Computed values

r2SCAN molecular dynamics predicts that one impact of a neutral 25 eV Ar atom on Si(100)-(2×1) with Br-saturated dimers (1 Br on each dimer Si) (incident along the normal, on a line that passes 0.93 Å from Br 2.1 Å above the top and 0.70 Å from Si at the top, slab at 0 K) (remark: not checked against measurements; one trajectory, not a mean) has a kinetic energy of the scattered Ar of 2.05 eV, a retained energy fraction of reflected Ar of 8.2 %, an off-normal exit angle of the reflected Ar projectile of 36 deg and an Ar scattering angle on reflection (0 = undeflected) of 144 deg.
harmonic transition-state theory on RPBE//rev-vdW-DF2 gives detachment of OH from surface-bound Mo(OH), with both OH and Mo staying adsorbed, on Mo(110) a log10 of the forward rate constant in s⁻¹ at 200 °C of 9.5, a log10 of the forward rate constant in s⁻¹ at 300 °C of 10.1, a log10 of the forward rate constant in s⁻¹ at 400 °C of 10.5 and a common logarithm of the rate constant of the back reaction in s⁻¹ per site, at 300 °C and unit coverages of 8.0.